First-principles data

DFT (r2SCAN) run on orthorhombic Ga11Ca28 [Imm2, orthorhombic] finished: saturation magnetization = 0.008 T, electron spin polarisation at ε_F = 66 %
r2SCAN+rVV10 run on monoclinic PuAcRb2S4 [P2/m, monoclinic] finished: saturation magnetization = 0.24 T
DFT (r2SCAN) run on orthorhombic Pt6NbTi5 [Cmmm, orthorhombic] finished: saturation magnetization = 0.097 T, electron spin polarisation at ε_F = 10 %
DFT (r2SCAN) run on cubic Fe6Sc12Sb [Im-3, cubic] finished: saturation magnetization = 0.23 T, electron spin polarisation at ε_F = -22 %
DFT (r2SCAN) run on monoclinic Ni3FeMo6N2 [P21, monoclinic] finished: saturation magnetization = 0.21 T, electron spin polarisation at ε_F = -8 %
DFT (r2SCAN) run on KMnUS3 [Cmcm] finished: saturation magnetization = 0.15 T, electron spin polarisation at ε_F = -100 %
DFT (r2SCAN) run on rhombohedral HfPu3Li4S8 [R-3m, rhombohedral] finished: saturation magnetization = 0.57 T, electron spin polarisation at ε_F = 100 %
DFT (r2SCAN) run on hexagonal YGdF6 [P-6, hexagonal] finished: saturation magnetization = 0.74 T
r2SCAN+U+rVV10 run on trigonal IrNiKCl6 [P312, trigonal] finished: saturation magnetization = 0.10 T
DFT (r2SCAN) run on triclinic LaBaF6 [P-1, triclinic] finished: saturation magnetization = 0.091 T
r2SCAN+rVV10 run on 4H-NbSe2 [P-6m2] finished: saturation magnetization = 0.15 T, electron spin polarisation at ε_F = -64 %
DFT (r2SCAN) run on monoclinic Be2K2F7 [C2/m, monoclinic] finished: saturation magnetization = 0.078 T, electron spin polarisation at ε_F = -100 %
DFT (r2SCAN) run on orthorhombic Np2SrF11 [Ibam, orthorhombic] finished: saturation magnetization = 0.12 T, electron spin polarisation at ε_F = 48 %
DFT (r2SCAN) run on tetragonal AlVMn2 [P4/mmm, tetragonal] finished: saturation magnetization = 0.88 T, electron spin polarisation at ε_F = 21 % [measured: AlVMn2 (L21, Fm-3m): saturation moment per atom 0.485 μB (5 K)]
DFT (r2SCAN) run on V2CrCo3Ga2 [Pn-3m] finished: saturation magnetization = 0.12 T, electron spin polarisation at ε_F = 90 %
DFT (r2SCAN) run on cubic Co6Y12Ca [Im-3, cubic] finished: saturation magnetization = 0.031 T, electron spin polarisation at ε_F = -8 %
DFT (r2SCAN) run on hexagonal ZrEuSi3O9 [P-6c2, hexagonal] finished: saturation magnetization = 0.43 T
r2SCAN+U run on monoclinic PuHgLi2Cl8 [P2/m, monoclinic] finished: saturation magnetization = 0.15 T
DFT (r2SCAN) run on EuNiAl4Si2 [P4/mmm] finished: saturation magnetization = 0.59 T, electron spin polarisation at ε_F = 22 %
r2SCAN+U run on triclinic Co9Li3O16 [P1, triclinic] finished: saturation magnetization = 0.18 T
r2SCAN+rVV10 run on trigonal C6H18Cl2N18NiO4 [P3, trigonal] finished: saturation magnetization = 0.053 T
r2SCAN+rVV10 run on Sr6PS4 [Cmcm] finished: saturation magnetization = 0.036 T, electron spin polarisation at ε_F = 19 %
DFT (r2SCAN) run on tetragonal InAg2EuS4 [I-42m, tetragonal] finished: saturation magnetization = 0.43 T, electron spin polarisation at ε_F = 70 %
DFT (r2SCAN) run on cubic ZnNiCoNb [F-43m, cubic] finished: saturation magnetization = 0.45 T, electron spin polarisation at ε_F = 92 %